Crystal	Case	Theory	Remark	Result
CH3CHCHNCH3 adsorbed on the Al/Cu-terminated (101) surface of θ-CuAl2	-	r²SCAN+rVV10//rev-vdW-DF2	the same calculation in rev-vdW-DF2 missed its lab check	formation energy relative to CH4(g), NH3(g) and H2(g) 3.49 eV
CHCHCC(ads) on Rh(100)	-	optB88-vdW//rev-vdW-DF2	the same calculation in rev-vdW-DF2 missed its lab check	E_f (vs. CH4(g), H2(g)) 4.02 eV
germanium vacancy close to the Ge(001)/SiO2 interface	in Ge, 4.9 Å from interface 1, site coordinated by 4 Ge, EF at the Ge VBM, chemical potential referenced to Ge	HSE06 hybrid DFT	one site in one model; a nearby site is lower; a lower state of another sort isn't counted; not checked against measurements	formation energy, charge state -4 5.11 eV
Mo(cyclo[CCHCHCHCHCH]) adsorbed on Si-terminated Mo3Si(110) precovered with 17.7 Si per nm²	1.35 nm² of surface per periodic cell	RPBE//rev-vdW-DF2	the same calculation in rev-vdW-DF2 missed its lab check on clean surfaces; the surface itself rearranges; the layer rearranges into a lower form than its reference; the search may have missed a lower arrangement of the layer	E_form (ref. Mo(s), CH4(g), H2(g)) 7.14 eV; weakening of adsorption relative to the clean surface (positive if weaker) -0.40 eV
O at an interstitial site near the interface between the WS2 monolayer and its amorphous HfO2 overlayer	0.1 Å into the monolayer WS2 from interface 1, bonded to 1 S at charge 0, bonded to 1 H + 1 Hf at charge -2, Fermi level at the VBM of monolayer WS2, against O2 molecules	r²SCAN+rVV10	one site in one model; the defect moves or rebonds away from this site; not checked against measurements	formation energy, charge state -2 0.65 eV
atomic hydrogen on the aluminum/rhodium-terminated RhAl(110) surface precovered with oxygen at 8.9 atoms/nm²	1.01 nm² of surface per periodic cell	RPBE//rev-vdW-DF2	the same calculation in rev-vdW-DF2 missed its lab check on clean surfaces; the surface itself rearranges; may include a further rebuilding of the surface	ΔEf (vs. H2(g)) -0.11 eV; weakening of adsorption relative to the clean surface (positive if weaker) 0.26 eV
fluorine interstitial defect in amorphous In-Ga-Zn oxide of metal composition In:Ga:Zn = 4:1:1	site where it relaxes to a fluoride ion in the -1 charge state, d(F–In) = 2.08, 2.16, 2.27 Å, EF = EC, μ_F = ½E(F2)	HSE06 (relaxed in HSE06)	a learned potential made the glass; not checked against measurements; one site in one model	formation energy of the defect in the -1 charge state -2.86 eV
Ge on Si's site near the interface of SiO2 on Si0.75Ge0.25(001) strained to Si	3.0 Å into the amorphous SiO2 from interface 1, at a site bonded to 4 O, Fermi level at the VBM of Si0.75Ge0.25, against Ge and Si	HISS	one site in one model; not checked against measurements	formation energy, charge state 0 3.97 eV